Computed values

formula	space group	theory	atomic volume [A^3/atom]
Ga2(BO3)F3	No. 155	r2SCAN	9.5
ScTi4S5 (scandium titanium sulfide)	No. 5	r2SCAN	15.5
AcCl2F	No. 194	r²SCAN+rVV10	25.6
La2Lu4O9 (lanthanum lutetium oxide)	No. 12	HSE06	14.3